Simulation summary

At the r2SCAN+rVV10 level, ZnBe4Se5 (R3m, #160) (temperature: 300) shows a lattice thermal conductivity in its best direction at 300 K by the Boltzmann equation in r2SCAN of 37.96 W/(m K), a mean lattice thermal conductivity with one isotope of each element at 300 K by the Boltzmann equation in r2SCAN of 39.19 W/(m K), a share of the heat-carrying phonons' scattering that is by four-phonon collisions at 300 K by the Boltzmann equation in r2SCAN of 8.8 %, a free path beyond which half of the heat is carried at 300 K by the Boltzmann equation in r2SCAN of 79.9 nm, a lattice thermal conductivity along a at 300 K by the Boltzmann equation in r2SCAN of 37.96 W/(m K) and a lattice thermal conductivity along b at 300 K by the Boltzmann equation in r2SCAN of 37.96 W/(m K).
According to r2SCAN, the (0001) surface of 1T-PdS2 (P-3m1) has a surface energy of 0.0 J/m2.
At the r2SCAN level, Au2Zn3 (I4/mmm, #139) shows a shear modulus of 20 GPa and a Young's modulus of 58 GPa.
According to r2SCAN+rVV10, ScZr2N3 (P63/mmc, #194) has a width of the hyperbolic range of photon energy of 0.00 eV, a chroma C* of 45, a lightness L* of 79, a redness a* of 1, a yellowness b* of 45 and a least plasma energy over polarisations of 4.39 eV.
According to r2SCAN, TbNiAl2 (Cmcm, #63) has a phonon-limited resistivity at 300 K along the best direction in r2SCAN of 14.39 μΩ cm, a ratio of the highest to the lowest resistivity by direction in r2SCAN of 2.19, a phonon-limited resistivity at 77 K by Ziman's formula in r2SCAN of 3.23 μΩ cm, a rise of the phonon-limited resistivity with temperature at 300 K in r2SCAN of 0.372 % per K, a Drude lifetime of the electrons at 300 K in r2SCAN of 14.5 fs and a plasma energy in r2SCAN of 3.91 eV.
At the r2SCAN level, HfB (I41/amd) shows a formation energy of -0.7 eV/atom. Experiment gives HfB (phase not stated) a formation enthalpy of -47 kcal/mol (298 K).
According to r2SCAN+rVV10, Nb2Co2InSb (P-4m2, #115) has a density of 8.70 g/cm³, an energy above competing phases of -4 meV/atom and a cohesive energy of 5.09 eV/atom.
At the r2SCAN level, half-Heusler NbCoGe shows a density of 8.18 g/cm³, an energy above competing phases of -185 meV/atom and a cohesive energy of 5.52 eV/atom.
According to r2SCAN, the (100) surface of Nb4NiGe (I422, #97) (non-spin-polarized) has a surface energy of 2.7 J/m2.
At the r2SCAN level, the (100) surface of orthorhombic Zr3N4 shows an ionization energy of 5.7 eV.
According to r2SCAN, BaSrHgSn (F-43m) has a bulk modulus of 31 GPa.
According to r2SCAN, CaOs4B4 (P42/n, #86) (remark: the magnetic order is undecided) has a largest atomic moment of 0.15 μB, a magnetisation of 0.10 T, a size of the spin polarisation at Fermi level of 5 % and a lead of parallel spins over the best other order of 2 meV per magnetic atom.
According to PBEsol, La4NdRu4As2P2O6 (I4/mmm, #139) has a bulk modulus of 90 GPa.
At the r2SCAN level, GaAlN2 (Pmc21) shows a net magnetic moment of 0.0 μB/atom.
At the r2SCAN level, the (211) surface of MgAu2O4 (I41/a, #88) shows a surface energy of 1.3 J/m2.
At the r2SCAN level, Hf2Ti4Os5Hg (P4/mmm, #123) shows a phonon-limited resistivity at 300 K along the best direction in r2SCAN of 24.46 μΩ cm, a ratio of the highest to the lowest resistivity by direction in r2SCAN of 4.37, a phonon-limited resistivity at 77 K by Ziman's formula in r2SCAN of 6.20 μΩ cm, a rise of the phonon-limited resistivity with temperature at 300 K in r2SCAN of 0.352 % per K, a Drude lifetime of the electrons at 300 K in r2SCAN of 12.5 fs and a plasma energy in r2SCAN of 3.45 eV.
According to r2SCAN+rVV10, Zn3In2F8 (C2/m, #12) has a formation energy of -2.3 eV/atom.
According to AMSET without the carriers' screening of phonons (r2SCAN's bands fitted to HSE06's, with spin-orbit coupling), 6H-SiC (P63mc) has a mobility of holes at 900 K by AMSET of 17 cm²/(V s), a peak power factor with holes at 900 K by AMSET of 24.0 μW/(cm K²), a Seebeck coefficient with 10¹⁹ holes per cm³ at 900 K by AMSET of 504 μV/K, a peak figure of merit with holes at 900 K for an assumed lattice of 1.20, a mobility of holes at 900 K by AMSET along the second-best axis of 17 cm²/(V s) and a rate at which polar phonons scatter holes in the pure crystal at 900 K of 70.5 per ps.
According to r2SCAN+U, La3Ga3Cr2O12 (Ia-3d, #230) has a net magnetic moment of 0.0 μB/atom.
At the r2SCAN with the coupling to phonons level, Nb2ReRu (Fm-3m, #225) shows a Sommerfeld coefficient γ in r2SCAN of 15.21 mJ/(mol K²).
At the HSE06 level, Rb4Li6Mg5H7F13 (Pmmm, #47) shows a calculated least direct gap of 6.52 eV and a calculated band gap with spin-orbit coupling of 6.52 eV.
At the derived from displacements and Berry phases for the dielectric response (r2SCAN) level, Gd5Sc3O12 (P-1, #2) shows a mean frequency of the polar vibrations of 121 cm⁻¹.
According to r2SCAN, tetragonal CeC2 (I4/mmm, #139) (non-spin-polarized) has a formation energy of -0.3 eV/atom. When CeC2 (I4/mmm) is measured, the formation enthalpy is -97.069 kJ/mol (298 K).
According to r2SCAN, Hg4Zn3Se2S5 (C2) has a bulk modulus of 63 GPa.
At the Boltzmann equation in r2SCAN level, La2Sn2O5S2 (I4/mmm, #139) (temperature: 300) shows a mean width of the phonons, as a share of their frequency, at 300 K by the Boltzmann equation in r2SCAN of 9.90 %.
According to r2SCAN+rVV10, LiScS2 (P3m1, #156) (temperature: 300, grain: 20) has a lattice thermal conductivity in its best direction at 300 K by the Boltzmann equation in r2SCAN of 15.63 W/(m K), a mean lattice thermal conductivity with one isotope of each element at 300 K by the Boltzmann equation in r2SCAN of 12.67 W/(m K), a share of the heat-carrying phonons' scattering that is by four-phonon collisions at 300 K by the Boltzmann equation in r2SCAN of 9.4 %, a free path beyond which half of the heat is carried at 300 K by the Boltzmann equation in r2SCAN of 36.8 nm, a lattice thermal conductivity along a at 300 K by the Boltzmann equation in r2SCAN of 15.63 W/(m K) and a lattice thermal conductivity along b at 300 K by the Boltzmann equation in r2SCAN of 15.63 W/(m K).
At the r2SCAN+rVV10 level, Tl2Hg3S4 (C2/c, #15) shows a density of 8.26 g/cm³, an energy above competing phases of -10 meV/atom and a cohesive energy of 2.45 eV/atom.
At the r2SCAN level, NaHg8 (P6/mmm, #191) shows a lowest optical vibration at Γ of -9 cm⁻¹ and a highest vibration at Γ, without the longitudinal shift of 98 cm⁻¹.
At the AMSET without the carriers' screening of phonons (r2SCAN's bands fitted to HSE06's, with spin-orbit coupling) level, Pb7Bi4Te13 (P-1, #2) (temperature: 600, bands: hse06, carriers: electrons, doping: 19) shows a share of polar phonons in the pure crystal's scattering of electrons at 600 K of 89 %, a rate at which polar phonons scatter electrons in the pure crystal at 600 K of 72.5 per ps and a Seebeck coefficient with 10¹⁹ electrons per cm³ at 600 K by AMSET of -182 μV/K.
According to r2SCAN, TaNbMo2 (Fm-3m, #225) has a bulk modulus of 235 GPa.
At the r2SCAN+U level, Ca2TiO4 (Fd-3m, #227) shows a net magnetic moment of 0.0 μB/atom.
At the r2SCAN+rVV10 level, Y4BiTe4 (P-3m1, #164) shows a density of 6.09 g/cm³, an energy above competing phases of 64 meV/atom, a cohesive energy of 4.83 eV/atom and a states at Fermi level of 0.18 per eV per atom.